Compound  System  Functional  Defect's donor level by HSE06, below the conduction-band bottom [eV]  Defect's acceptor level by HSE06, above the valence-band top [eV]  Defect's deepest level by HSE06, from the nearer band edge [eV]
AlN  palladium incorporated on the aluminum sublattice (Pd$_{Al}$)  the study of a defect in HSE06 (with r2SCAN's lattice and size correction)  4.46  2.52  2.52